First-principles data

LaCoSi (space group P4/nmm) (in the unit cell of YCoSi) was studied in r2SCAN+SOC, where its density of states within about 0.2 eV of the Fermi level equals 0.587 states/eV per atom.
WCu (space group P-1) was studied in PET-OMat-S (machine-learned potential), where its energy of formation equals 0.38 eV per atom.
Within non-SCC DFTB (tight binding), w-boron nitride (space group P63mc) (shear strain of +1.5% between the [11-20] and [1-100] directions) is found to have a lowest optical phonon at the zone centre (negative if imaginary) of 461.4 cm⁻¹.
tetragonal TlInTe2 (space group I4/mcm) (at 1.5 GPa) was studied in PBEsol (remark: doubtful: the smearing may have much effect on the result), where its lowest optical phonon at the zone centre (negative if imaginary) equals 21.38 cm⁻¹.
Within r2SCAN+D3(BJ), Sr2TlIO6 (space group R3) is found to have a mean electron mass of 0.91 electron masses.
Within MACE-MPA-0 (machine-learned potential), MgHg3O4 (space group Pmmm) (remark: doubtful: it relaxed to a cell whose proportions differ from the given one's by over 8%) is found to have a bulk modulus of 77 GPa.
Within HSE06, Cu2AuIn2 (space group P3m1) (in the unit cell of Ni2AuIn2) is found to have a theoretical band gap of 0.00 eV.
In3GaSe2S2 (space group R3m) (under uniaxial strain of +3% in the [11-20] direction) was studied in DD-RSH-CAM+SOC, where its theoretical smallest direct gap equals 1.507 eV.